Calculated properties

compound  system  functional  remark  ¹⁷O quadrupolar coupling constant C_Q [MHz]
amorphous In-Zn oxide (In:Zn = 1:2)  O atom (bonded to 1 In and 2 Zn at 1.95 to 2.05 Å), defect-free, quenched sample 2  r2SCAN with semicore states  such values missed their lab check; a learned potential made the glass  2.39